Calculated properties

Crystal  Space group  Theory  Result
hexagonal N3 Sc4 Si1  P6₃/mmc  r2SCAN  nearest neighbours (Sc–N) 2.18 Å; nearest neighbours (Sc–Si) 2.84 Å
monoclinic Mg1 P1 Pd3  P2₁/c  r2SCAN  formation energy -0.59 eV/atom
monoclinic Ga1 O6 Sr2 U1  P2₁/c  r2SCAN+U  field gradient Vzz (Sr) -4.15 ×10²¹ V/m²; field gradient's asymmetry (Sr) 0.55; quadrupole coupling size (Sr) 30.6 MHz; highest NQR line (Sr) 4.97 MHz; field gradient Vzz (Ga) 0.26 ×10²¹ V/m²; field gradient's asymmetry (Ga) 0.68
LiMgSeI  R3m  r2SCAN+rVV10  distance to the next valence band 0.00 eV